First-principles data

When nitrogen-doped CdTe (F-43m) with a dopant concentration of 2.3×10²⁰ atoms/cm³ (1.56% of the tellurium replaced) (periodic dopant array, charge state q = 0, cell fixed to the undoped r2SCAN+rVV10 lattice, no SOC) is calculated with r2SCAN (remark: not checked against measurements), the Fermi level below the valence band edge (undoped host with as many holes in jellium) is 0.081 eV.
We ran r2SCAN on GaSb:Si (F-43m, [Si] = 1.1×10²¹ cm⁻³, 6.25% of the Sb sublattice) (periodic dopant array, charge state q = 0, cell fixed to the undoped r2SCAN+rVV10 lattice, no SOC) (remark: not checked against measurements) and found that its Fermi level below the valence band edge (undoped host with as many holes in jellium) is 0.385 eV.
When Cd-substituted γ-InSe (R3m, 3.12% Cd on the In site, 5.3×10²⁰ cm⁻³) (bulk vdW solid, neutral dopant array, site coordinated by 3 Se plus 1 In in the lower half of the layer (z), undoped-host lattice parameters from r2SCAN+rVV10, site point group 3m, SOC off) is calculated with TASK on r2SCAN+rVV10 geometries (remark: not checked against measurements; another form is close in energy, and other methods may prefer it), the Fermi level below the valence band edge is 0.300 eV and the Fermi level below the conduction band edge is 1.760 eV.
When InSb (F-43m) with Mg on 3.12% of the In sites (4.5×10²⁰ cm⁻³) (periodic array of neutral dopants, at the undoped r2SCAN+rVV10 lattice, no spin-orbit coupling) is calculated with HSE06 on r2SCAN geometries (remark: not checked against measurements), the Fermi level below the valence band edge is 0.199 eV and the Fermi level below the conduction band edge is 0.563 eV.